DFT results

compound; symmetry; case; method; density of states within about 0.2 eV of the Fermi level [states/eV per atom]
HfScN₂F; No. 187; -; DFT (PBE); 0.297
PbSnGeTe4; -; sheet, -0.8% biaxial strain in its plane; PW91; 0.525